| formula | space group | case | lab value | theory | remark | result |
|---|---|---|---|---|---|---|
| BeCd3Te3S | R3m | - | - | TASK | - | hole mass (harmonic mean over directions) 0.559 m_e |
| MnYC<sub>2</sub> | No. 63 | ↑↑↓↓ spin order | - | DFT (PBEsol) | - | density of states within about 0.4 eV of the Fermi level 0.547 states/eV per atom; largest spin moment on one atom 1.165 μB; energy relative to the parallel start 51.93 meV per Mn atom |
| GaZn<sub>3</sub>Ni<sub>4</sub>Mn<sub>4</sub>Nb<sub>4</sub> | No. 215 | - | - | MACE-MPA-0 (machine-learned potential) | without LO-TO splitting | highest zone-center phonon 235 cm-1 |
| Cu<sub>2</sub>AgFrS<sub>2</sub> | No. 12 | - | - | DFT (PBEsol) | - | formation energy -0.5 eV/atom |
| BaSBr | No. 71 | - | - | DFT (PBEsol) | - | volume 34 Å³/atom |
| Al<sub>2</sub>IrCoBe<sub>8</sub> | No. 115 | uniaxial [100] strain of +0.5% | - | DFT (PBEsol) | - | hole mass (harmonic mean over directions) 0.314 m_e; energy relative to the unstrained cell 0.301 meV/atom; uniaxial stress, positive in tension 1.946 GPa |
| Ag<sub>2</sub>Rb<sub>5</sub>KBr<sub>4</sub> | No. 12 | uniaxial [100] strain of -2.25% | - | DFT (PBEsol) | - | electron effective mass 0.66 m_e |
| In<sub>2</sub>HgPt<sub>3</sub> | No. 123 | +4.5% equibiaxial strain in (001), other strain components zero | - | DFT (PBEsol) | - | density of states within about 0.2 eV of the Fermi level 0.489 states/eV per atom; energy relative to the unstrained cell 61.64 meV/atom; mean in-plane stress, positive in tension 10.97 GPa |
| Fe<sub>5</sub>Gd<sub>3</sub>O<sub>12</sub> | No. 230 | - | saturation moment per atom = 0.8 μB (garnet, 0 K) | mTASK | - | magnetic moment 2.3 μB/atom |
| CuTlSe | No. 194 | - | - | DFT (r2SCAN) | - | bulk modulus 48 GPa |
| Zn<sub>2</sub>Cd<sub>3</sub>S<sub>2</sub>Te<sub>3</sub> | No. 44 | - | - | DFT (PBEsol) | - | electron effective mass 0.08 m_e |
| Ba2CoCuN | P4/mmm | on the lattice of Ba2CoAuN | - | LAK | - | density of states within about 0.2 eV of the Fermi level 0.527 states/eV per atom; spin polarisation near the Fermi level -40.91 % |